{"formula": "KHBr2", "sg": "No. 166", "case": "uniaxial strain ∥ [1-100]: -3.6%", "xc": "HSE06+BSE", "ground-state direct-exciton binding energy [eV]": 1.236, "lowest bright exciton energy [eV]": 4.373, "n(589 nm) with excitonic effects": 1.801}
{"formula": "TiSiO4", "sg": "No. 30", "xc": "HSE06+BSE", "ground-state direct-exciton binding energy [eV]": 0.795, "lowest bright exciton energy [eV]": 3.730, "n(589 nm) with excitonic effects": 2.300}
{"formula": "SrOF", "sg": "No. 12", "case": "with the lattice vectors of CaOF", "xc": "HSE06+BSE", "ground-state direct-exciton binding energy [eV]": 3.338, "n(589 nm) with excitonic effects": 1.686}
{"formula": "NaIF6", "sg": "No. 148", "xc": "HSE06+BSE", "ground-state direct-exciton binding energy [eV]": 1.929, "lowest bright exciton energy [eV]": 2.916, "n(589 nm) with excitonic effects": 1.845}
{"formula": "thortveitite (Sc2Si2O7)", "sg": "C2/m", "xc": "HSE06+BSE", "ground-state direct-exciton binding energy [eV]": 1.147, "lowest bright exciton energy [eV]": 5.830, "n(589 nm) with excitonic effects": 1.871, "measured": "refractive index 1.809 (thortveitite, single crystal, at 589 nm, greatest principal value)"}
{"formula": "TlAsF4", "sg": "No. 5", "xc": "HSE06+BSE", "ground-state direct-exciton binding energy [eV]": 1.380, "lowest bright exciton energy [eV]": 4.435, "n(589 nm) with excitonic effects": 1.879}
{"formula": "CaN2Cl2", "sg": "No. 12", "case": "(001)-plane biaxial strain: +1.6%", "xc": "G0W0+BSE", "remark": "doubtful: the result may have an error that comes from the set-up or the analysis", "ground-state direct-exciton binding energy [eV]": 3.821}
{"formula": "KTlH2F4", "sg": "No. 97", "xc": "HSE06+BSE", "ground-state direct-exciton binding energy [eV]": 1.457, "lowest bright exciton energy [eV]": 5.035, "n(589 nm) with excitonic effects": 1.726}
{"formula": "BaTiV2O8", "sg": "No. 12", "xc": "HSE06+BSE", "ground-state direct-exciton binding energy [eV]": 0.850, "lowest bright exciton energy [eV]": 3.292, "n(589 nm) with excitonic effects": 2.223}
{"formula": "tetragonal LaVO4", "sg": "I41/amd", "xc": "HSE06+BSE", "remark": "doubtful", "ground-state direct-exciton binding energy [eV]": 1.072, "lowest bright exciton energy [eV]": 3.912, "n(589 nm) with excitonic effects": 2.118}
{"formula": "KNaC2N2", "sg": "No. 26", "xc": "G0W0+BSE", "ground-state direct-exciton binding energy [eV]": 4.302, "lowest bright exciton energy [eV]": 5.603, "n(589 nm) with excitonic effects": 1.330, "measured": "KNaC2N2 (phase not stated): refractive index 1.465 (at 589 nm)"}
{"formula": "Ba2AlTaO6", "sg": "No. 225", "xc": "HSE06+BSE", "ground-state direct-exciton binding energy [eV]": 0.763, "n(589 nm) with excitonic effects": 2.206}
{"formula": "Cs2P2SO5", "sg": "Imm2", "case": "+1% biaxial strain in the (001) plane", "xc": "HSE06+BSE", "ground-state direct-exciton binding energy [eV]": 2.474, "n(589 nm) with excitonic effects": 1.682}
{"formula": "InHCl2", "sg": "R-3m", "xc": "HSE06+BSE", "ground-state direct-exciton binding energy [eV]": 0.653, "lowest bright exciton energy [eV]": 3.647, "n(589 nm) with excitonic effects": 2.112}
{"formula": "Cs2MgH4", "sg": "No. 139", "xc": "G0W0+BSE", "ground-state direct-exciton binding energy [eV]": 0.578, "n(589 nm) with excitonic effects": 1.901}
{"formula": "Sr3Sc2O6", "sg": "No. 139", "case": "(001)-plane biaxial strain: +2.4%", "xc": "HSE06+BSE", "ground-state direct-exciton binding energy [eV]": 0.729, "n(589 nm) with excitonic effects": 1.980}
{"formula": "cubic KZnF3", "xc": "HSE06+BSE", "ground-state direct-exciton binding energy [eV]": 1.188, "lowest bright exciton energy [eV]": 6.884, "n(589 nm) with excitonic effects": 1.562, "measured": "refractive index 1.53 (at 589 nm)"}
{"formula": "Mg4ZnO5", "sg": "R-3m", "case": "-1.6% biaxial strain in the (0001) plane", "xc": "HSE06+BSE", "ground-state direct-exciton binding energy [eV]": 0.683, "n(589 nm) with excitonic effects": 1.848}
{"formula": "HfGe3O8", "sg": "No. 6", "xc": "HSE06+BSE", "ground-state direct-exciton binding energy [eV]": 0.926, "lowest bright exciton energy [eV]": 4.304, "n(589 nm) with excitonic effects": 1.882}
{"formula": "LaYO3", "sg": "No. 164", "case": "uniaxial strain ∥ [0001]: +1%", "xc": "HSE06+BSE", "remark": "doubtful", "ground-state direct-exciton binding energy [eV]": 0.509, "n(589 nm) with excitonic effects": 2.155}
{"formula": "BaB2HfO6", "sg": "No. 167", "xc": "HSE06+BSE", "ground-state direct-exciton binding energy [eV]": 0.904, "n(589 nm) with excitonic effects": 1.835}
{"formula": "α-cristobalite SiO2", "case": "uniaxial strain ∥ [001]: +1%", "xc": "HSE06+BSE", "ground-state direct-exciton binding energy [eV]": 1.270, "n(589 nm) with excitonic effects": 1.522, "measured": "unstrained SiO2 (low (α) cristobalite, P41212): refractive index 1.48 (at 589 nm, mean index); unstrained SiO2 (α-quartz, P3121): exciton binding energy 0.6 eV (single crystal, approximate, absorption edge minus first exciton peak)"}
{"formula": "NaYS2", "sg": "No. 164", "xc": "HSE06+BSE", "ground-state direct-exciton binding energy [eV]": 0.625, "lowest bright exciton energy [eV]": 3.403, "n(589 nm) with excitonic effects": 2.504}
{"formula": "Sc2ZnO4", "sg": "No. 160", "xc": "HSE06+BSE", "ground-state direct-exciton binding energy [eV]": 0.386, "lowest bright exciton energy [eV]": 4.344, "n(589 nm) with excitonic effects": 2.105}